We ran HSE06 hybrid DFT on Cs2AuCuTe2 (space group C2/m) and found that its mean bond length between the Cs site and its 9 nearest neighbours is 3.988 angstrom.